Formula & Symmetry & System & Functional & Remark & Result \\
\hline
Ba2MgGa7 & P-4m2, No. 115 & La on the Ba site, dopant: La, 25% & rSCAN & doubtful & mean density of states in a window of roughly ±0.4 eV centred on EF 0.289 states/eV per atom \\
Zr2Ni2P3 & P-1 & Pt substituting for Ni (site 1 of 2), 1 in 8 & GGA-PBEsol & - & mean density of states in a window of roughly ±0.4 eV centred on EF 0.444 states/eV per atom \\
Ag3AsO4 & P-43n, No. 218 & Ta on the As site, on 1 of 4 sublattice sites & vdW-DF3-opt1 & - & mean density of states in a window of roughly ±0.4 eV centred on EF 0.296 states/eV per atom \\
Ca2PdCuP2 & P-6m2, No. 187 & Ag on the Pd site, on 1 of 4 sublattice sites & optB86b-vdW & doubtful & mean density of states in a window of roughly ±0.4 eV centred on EF 0.208 states/eV per atom \\
Hf5ZrC4N2 & P3m1, No. 156 & neutral C antisite on the N site (site 1 of 2), 48-site supercell & r2SCAN+SOC & - & mean density of states in a window of roughly ±0.4 eV centred on EF 0.165 states/eV per atom \\
Ti3AuC & Cmcm & neutral Ti-on-Au antisite, 30-atom cell & r²SCAN & - & mean density of states in a window of roughly ±0.4 eV centred on EF 0.764 states/eV per atom \\
alpha′-CoFe & - & Ru on the Co site, on 1 of 16 sublattice sites & GGA-PBEsol & - & mean density of states in a window of roughly ±0.4 eV centred on EF 0.848 states/eV per atom; spin polarisation near the Fermi level -59.50 %; maximum spin magnetic moment on a single atom 2.779 Bohr magnetons \\
Y4AsPSe2 & P2/m, No. 10 & neutral Se antisite on the As site, 32-site supercell & r²SCAN & - & mean density of states in a window of roughly ±0.4 eV centred on EF 0.327 states/eV per atom \\
BaAlP2O8 & P-3m1, No. 164 & Te on the P site, dopant: Te, 16.7% & HSE & - & mean density of states in a window of roughly ±0.4 eV centred on EF 0.359 states/eV per atom \\
Ge8Si5C3 & Cm, No. 8 & As on the Si site (site 1 of 5), on 1 of 15 sublattice sites & GGA-PBEsol & - & mean density of states in a window of roughly ±0.4 eV centred on EF 0.197 states/eV per atom \\
YAlSi & P31m, No. 157 & neutral O in an interstitial position, 27-site supercell & HSE & - & mean density of states in a window of roughly ±0.4 eV centred on EF 0.318 states/eV per atom \\
Mg4LaZn8 & C2/m & Mn substituting for Mg, 1 in 8 & HSE & - & mean density of states in a window of roughly ±0.4 eV centred on EF 0.254 states/eV per atom; spin polarisation near the Fermi level -5.15 %; cell spin magnetic moment 4.624 Bohr magnetons; maximum spin magnetic moment on a single atom 4.537 Bohr magnetons \\
SnGe4 & Imma, No. 74 & Sb on the Sn site, on 1 of 6 sublattice sites & v2-sregTM & - & mean density of states in a window of roughly ±0.4 eV centred on EF 0.215 states/eV per atom \\
Ti2TaNbC4 & R-3m, No. 166 & - & DFT-LDA & - & mean density of states in a window of roughly ±0.4 eV centred on EF 0.308 states/eV per atom \\
Ti2GaC & R3m, No. 160 & - & DFT-LDA & - & mean density of states in a window of roughly ±0.4 eV centred on EF 0.436 states/eV per atom \\
α-Sn & Fd-3m, No. 227 & substitutional Te dopant, on 1 of 32 sublattice sites & optB86b-vdW & doubtful & mean density of states in a window of roughly ±0.4 eV centred on EF 0.243 states/eV per atom \\
Sc2Nb3Ge3 & Amm2 & Sb substituting for Ge (site 2 of 4), 1 in 12 & r2SCAN-L & - & mean density of states in a window of roughly ±0.4 eV centred on EF 0.541 states/eV per atom \\
CaPtSn & P31m & neutral Pt vacancy (next to 6 Ca and 3 Sn), 27-atom cell & GGA-PBEsol & - & mean density of states in a window of roughly ±0.4 eV centred on EF 0.493 states/eV per atom \\
K3Cu2F7 & I4/mmm & - & DFT-LDA & - & mean density of states in a window of roughly ±0.4 eV centred on EF 0.306 states/eV per atom; maximum spin magnetic moment on a single atom 0.001 Bohr magnetons \\
Sc2TiNi3 & P63/mmc, No. 194 & - & GGA-PBEsol & - & mean density of states in a window of roughly ±0.4 eV centred on EF 0.969 states/eV per atom \\
AgAl7 & Fm-3m & Zn substituting for Al (next to 2 Ag and 10 Al), 1 in 28 & MS-B86bl & - & mean density of states in a window of roughly ±0.4 eV centred on EF 0.361 states/eV per atom \\
MgSc3Pd12 & P4/mmm, No. 123 & - & r²SCAN & - & mean density of states in a window of roughly ±0.4 eV centred on EF 0.714 states/eV per atom \\
Mg5LaAg4 & P4/mmm & neutral Ag vacancy (site 1 of 2), 40-atom cell & r²SCAN & - & mean density of states in a window of roughly ±0.4 eV centred on EF 0.437 states/eV per atom \\
Nb3VN4 & P3m1, No. 156 & neutral Nb vacancy (site 3 of 3), 32-site supercell & r²SCAN & - & mean density of states in a window of roughly ±0.4 eV centred on EF 0.510 states/eV per atom \\